Within r²SCAN, the (110) surface of MnFe3Ni2 (P4mm) (4.0 Å film) (remark: doubtful: this method may have relaxed the cell to another structure than the given one) is found to have a work function Φ of 4.44 eV.